DFT results

Compound, System, Theory, Remark, Average BEC of Sr along a [e], "avg. Sr Born effective charge (BEC, bb component) [e]", ⟨Z*_cc⟩ of Sr [e], Average BEC of Zr along a [e], "avg. Zr Born effective charge (BEC, bb component) [e]", ⟨Z*_cc⟩ of Zr [e]
perovskite SrZrO3 with 1 Zr replaced by Ge in a supercell of 8 formula units, "P-1, cell relaxed at zero pressure, pseudocubic frame with a ≤ b ≤ c", PBEsol on r²SCAN+rVV10 geometries, not checked against measurements, 2.50, 2.53, 2.53, 5.88, 5.88, 5.88